formula, system, method, remark, result
T-phase (P4mm) KNbO3 (001) layer between two grounded Rh (001) contacts, "17 cation planes thick, ending in NbO2, fcc Rh strained to fit the film, abrupt single-domain model, planes counted from the interface that the polarization points away from", r2SCAN+rVV10, not checked against measurements, cation–anion polar displacement along the film normal in cation plane 13 0.11 angstrom; cation–anion polar displacement along the film normal in cation plane 14 0.06 angstrom; cation–anion polar displacement along the film normal in cation plane 15 0.09 angstrom; cation–anion polar displacement along the film normal in cation plane 16 0.01 angstrom; cation–anion polar displacement along the film normal in cation plane 17 0.11 angstrom
short-circuited SrRuO3/PbTiO3/SrRuO3 (001) capacitor with a tetragonal P4mm film and SrO-terminated electrodes, "17 cation planes thick, ending in TiO2, cubic perovskite SrRuO3 strained to fit the film, abrupt single-domain model, with Sn in place of all the outermost cations at its top interface, polarized toward the top interface, planes counted from the interface that the polarization points away from", r2SCAN+rVV10, not checked against measurements, cation–anion polar displacement along the film normal in cation plane 13 0.13 angstrom; cation–anion polar displacement along the film normal in cation plane 14 0.15 angstrom; cation–anion polar displacement along the film normal in cation plane 15 0.13 angstrom; cation–anion polar displacement along the film normal in cation plane 16 0.15 angstrom; cation–anion polar displacement along the film normal in cation plane 17 0.19 angstrom
"FE BaTiO3 (tetragonal, P4mm, (001) orientation) between the Ir-terminated faces of two IrAl(001) electrodes shorted together", "ferroelectric thickness 17 cation layers, TiO2 terminal planes, CsCl-structure IrAl contacts strained to match the film, ideally abrupt interfaces, one domain, first layer next to the electrode that P points away from", r2SCAN+rVV10, not checked against measurements; the electrode is strained by up to 6.2%, cation–anion polar displacement along the film normal in cation plane 13 0.11 angstrom; cation–anion polar displacement along the film normal in cation plane 14 0.08 angstrom; cation–anion polar displacement along the film normal in cation plane 15 0.09 angstrom; cation–anion polar displacement along the film normal in cation plane 16 0.06 angstrom; cation–anion polar displacement along the film normal in cation plane 17 0.12 angstrom
T-phase (P4mm) PbTiO3 (001) layer between two grounded Pt (001) contacts, "21 cation planes thick, ending in TiO2, fcc Pt strained to fit the film, abrupt single-domain model, planes counted from the interface that the polarization points away from", r2SCAN+rVV10, not checked against measurements, cation–anion polar displacement along the film normal in cation plane 13 0.32 angstrom; cation–anion polar displacement along the film normal in cation plane 14 0.44 angstrom; cation–anion polar displacement along the film normal in cation plane 15 0.33 angstrom; cation–anion polar displacement along the film normal in cation plane 16 0.44 angstrom; cation–anion polar displacement along the film normal in cation plane 17 0.33 angstrom; cation–anion polar displacement along the film normal in cation plane 18 0.44 angstrom
t-KNbO3(001) (space group P4mm) between TiC(001) electrodes in short circuit, "17 cation planes thick, ending in NbO2, rock-salt TiC strained to fit the film, abrupt single-domain model, planes counted from the interface that the polarization points away from", r2SCAN+rVV10, not checked against measurements; the electrode is strained by up to 8.1%, cation–anion polar displacement along the film normal in cation plane 13 0.10 angstrom; cation–anion polar displacement along the film normal in cation plane 14 0.05 angstrom; cation–anion polar displacement along the film normal in cation plane 15 0.06 angstrom; cation–anion polar displacement along the film normal in cation plane 16 0.03 angstrom; cation–anion polar displacement along the film normal in cation plane 17 -0.04 angstrom
short-circuited SrRuO3/PbZr0.5Ti0.5O3/SrRuO3 (001) capacitor with a tetragonal P4mm film and RuO2-terminated electrodes, "17 cation planes thick, ending in PbO, ordered alloy, cubic perovskite SrRuO3 strained to fit the film, abrupt single-domain model, planes counted from the interface that the polarization points away from", r2SCAN+rVV10, not checked against measurements, cation–anion polar displacement along the film normal in cation plane 13 0.43 angstrom; cation–anion polar displacement along the film normal in cation plane 14 0.32 angstrom; cation–anion polar displacement along the film normal in cation plane 15 0.42 angstrom; cation–anion polar displacement along the film normal in cation plane 16 0.32 angstrom; cation–anion polar displacement along the film normal in cation plane 17 0.40 angstrom
a shorted capacitor of tetragonal (P4mm) KNbO3 (001) between Ag(001) electrodes, "17 cation planes thick, ending in NbO2, fcc Ag strained to fit the film, abrupt single-domain model, polarity named as it started, planes counted from the interface that the polarization points away from", r2SCAN+rVV10, not checked against measurements; the film lost most of its polarization as it relaxed, cation–anion polar displacement along the film normal in cation plane 13 -0.12 angstrom; cation–anion polar displacement along the film normal in cation plane 14 -0.10 angstrom; cation–anion polar displacement along the film normal in cation plane 15 -0.19 angstrom; cation–anion polar displacement along the film normal in cation plane 16 -0.14 angstrom; cation–anion polar displacement along the film normal in cation plane 17 -0.23 angstrom